DFT results

formula & space group & case & functional & remark & result \\
\hline
TiSbSe4 & - & sheet & PBEsol & - & length of lattice vector a 3.595 Å; lattice parameter b 6.622 Å; geometric thickness (center to center of the outermost atoms) 3.155 Å \\
Fe₆Co₂Pt & #71 & - & r2SCAN & - & DOS near E_F (about ±0.4 eV) 0.525 states/eV per atom; degree of spin polarisation around E_F -47.42 %; max. atomic spin moment m_s 3.018 μ_B \\
NiAs-type AlP & P63/mmc & Ge substituting for P, 1 in 24 & rMS-RPBEl & - & DOS near E_F (about ±0.4 eV) 0.179 states/eV per atom \\
LaCoPoO₆ & #149 & - & PBEsol & - & polycrystalline shear modulus in the Voigt-Reuss-Hill approximation 52.98 GPa; Young's modulus E in the Hill approximation 141.1 GPa; C11 237.9 GPa; C12 122.1 GPa; C13 99.44 GPa \\
HfTa₃V₈ & #156 & - & r2SCAN & - & DOS near E_F (about ±0.4 eV) 1.205 states/eV per atom \\
NaAg₃S₂ & #227 & substitutional gold on the silver site, substituted fraction x = 1/12 & PBEsol & - & energy of substitution 0.11 eV \\
Au₃SnBi₃ & - & (10-11) slab, ≈14-Å-thick layer with the outermost Bi substituted by Pb, indices in the ordered crystal's lattice basis & HSEsol & - & E_vac − E_F 3.80 eV \\
Sr2Au3Ga & Pmm2 & - & r2SCAN+SOC & - & calculated bandgap 0.00 eV \\
Ca2Pt3CuAs4 & P-4m2 & neutral As vacancy (site 1 of 3), 30-atom cell, from the pure elements & r2SCAN+SOC & doubtful: it includes the strain energy of another functional's geometry & formation enthalpy 0.67 eV \\
BeZn₂Te₃ & #156 & - & TASK & - & calculated bandgap 3.01 eV \\
Mg₂LaAg & #216 & substitutional aluminum on the magnesium site (next to 4 Ag and 4 Mg), substituted fraction x = 1/16 & HSE06 & - & energy of substitution -0.26 eV \\
Pd₃Au₂Al & #65 & (010) face, 18.6 Å thick & r2SCAN & - & E_vac − E_F 4.92 eV \\